Calculated properties

HSE06 predicts that the Sb_Pd defect in PdSe2 (#205) (1 in 8) has an electronic density of states near the Fermi level (within about 0.4 eV) of 0.420 states/eV per atom.
HISS gives La5OSi3 (#69) an electronic density of states near the Fermi level (within about 0.4 eV) of 0.629 states/eV per atom.